CdMg3O4 [P3m1] (fixed Mg3ZnO4 cell) was studied in r2SCAN, where its average nearest-neighbor distance equals 1.931 Å and its average Cd-site bond length (4 nearest neighbors) equals 2.118 Å.
Al2Au2BaMg [P-3m1] was studied in r²SCAN-L, where its mean atomic volume equals 23.2 Å^3/atom.
Within HSE06, SiSn [P-6m2] (biaxially strained by +1.6% in the (0001) plane, cell otherwise fixed) is found to have a calculated direct band gap of 0.485 eV, a strain energy of 7.320 meV/atom and an avg. in-plane stress (+ = tension) of 2.511 GPa.
Co2NbRu [P4/mmm] was studied in HSE06, where its bulk elastic modulus equals 276 GPa.
Within r2SCAN, Rb2BeO2 [Ibam] is found to have a hole effective mass (harmonic mean over directions) of 2.682 m_0.
Co2GeSiTa8 [P422] was studied in r2SCAN, where its DOS near E_F (about ±0.4 eV) equals 0.788 states/eV per atom, its maximum zone-centre phonon frequency ω_max of the modelled cell equals 438.9 cm⁻¹ and its alloy formation enthalpy from the I422 parent compounds Ta4CoSi and Ta4CoGe equals -2.436 meV/atom.
H3BOF4 [P-1] (at 1.5 GPa) was studied in LDA, where its calculated direct band gap equals 7.965 eV.
Within HSE06, AsBiK4Na2 [P-6m2] is found to have a heat of formation of -0.43 eV per atom.
Within HSE06, Ba3Hf3PSb5 [Cm] is found to have a heat of formation of -0.95 eV per atom.
Mg2Hg4Se5S [Cm] (+0.75% biaxial strain in the (100) plane) was studied in r²SCAN+D4, where its strain energy equals 0.664 meV/atom and its avg. in-plane stress (+ = tension) equals 0.514 GPa.
Within SevenNet-l3i5 (machine-learned potential), CuGe2PdSc [I-4m2] (under biaxial strain of -1.2% in the (001) plane) is found to have a mean atomic volume of 16.5 Å^3/atom.
Within PBEsol, CaCdSn [P6_3mc] is found to have a DOS near E_F (about ±0.2 eV) of 0.124 states/eV per atom.